First-principles data

In4P3As [P3m1] by PET-OMat-S (machine-learned potential) → formation energy -0.22 eV/atom
Th2HgMgN4 [Pmm2] by SCAN (remark: doubtful: it includes the strain energy of another functional's geometry) → formation energy -1.06 eV/atom
PdSrGe3 [I4mm] by hybrid DFT (HSE06) → formation energy -0.59 eV/atom
BaSrNBr [R-3m] by DFT-PBEsol → formation energy -1.38 eV/atom
Sb4AlN5 [I-4m2] by DFT (r2SCAN) (remark: doubtful: two programs disagree under PBEsol) → formation energy 0.44 eV/atom
Zn3Hg3Mg2Se8 [P3m1] by DFT (LDA) (remark: doubtful: it includes the strain energy of another functional's geometry) → formation energy -0.59 eV/atom
Pd9AlSn2 [P-3m1] by DFT (LDA) (remark: doubtful: it includes the strain energy of another functional's geometry) → formation energy -0.54 eV/atom
Ga3CuAs2Se2 [P-4m2] by PET-OMat-S (machine-learned potential) → formation energy -0.40 eV/atom